DFT results

According to DFT (r2SCAN), Ga2O3 (space group R-3c) (corundum-type structure, in shear on (0001) along [2-1-10], other stresses relaxed) has a length of the most stretched Ga–O bond at 14% shear strain of 2.351 Å, a length of the most stretched Ga–O bond at 15.1% shear strain of 2.360 Å, a length of the most stretched Ga–O bond at 15.8% shear strain of 2.353 Å, a length of the most stretched Ga–O bond at 16.2% shear strain of 2.347 Å, a length of the most stretched Ga–O bond at 16.6% shear strain of 2.339 Å and a length of the most stretched Ga–O bond at 17.5% shear strain of 2.159 Å.